According to HSE06+D3, rhombohedral HfSe₂ (R3̄m, No. 166) (under 4 GPa pressure) has a volumetric strain of -10.78 %.

At the r2SCAN meta-GGA level, rhombohedral As₂CdK₄ (R3̄m, No. 166) (under 4 GPa pressure) shows a volumetric strain of -15.66 %.

At the r2SCAN meta-GGA level, trigonal HgMg₂S₄Zn (P3m1, No. 156) (under 1 GPa pressure) shows a volumetric strain of -1.531 %.

According to r2SCAN meta-GGA, hexagonal SiSn (P6̄m2, No. 187) (under 2 GPa pressure) has a volumetric strain of -2.905 %.

At the GGA-PBEsol level, tetragonal CoFe₃Mn₂ (P4/mmm, No. 123) (under 5 GPa pressure) (remark: doubtful) shows a volumetric strain of -2.140 %.

At the r2SCAN meta-GGA level, rhombohedral C₄GeSi₃Sn₂ (R3m, No. 160) (under 1.5 GPa pressure) shows a volumetric strain of -1.034 %.

According to r2SCAN meta-GGA, ScSnTe (P4/nmm) (at 1 GPa) has a volumetric strain of -1.567 %.

At the r2SCAN meta-GGA level, rhombohedral MgRh₅ (R32, No. 155) (under 3 GPa pressure) shows a volumetric strain of -1.296 %.

At the r2SCAN meta-GGA level, 8H-CSi (under 2.5 GPa pressure) shows a volumetric strain of -1.071 %.

According to r2SCAN meta-GGA, trigonal Al₂BP₃ (P3m1, No. 156) (under 3 GPa pressure) has a volumetric strain of -2.785 %.

At the r2SCAN meta-GGA level, Ca2InGaN2 (P4mm) (at 9 GPa) shows a volumetric strain of -8.741 %.

At the r²SCAN+D3(BJ) level, ReMoS3Te (P3m1) (at 6 GPa) shows a volumetric strain of -8.185 %.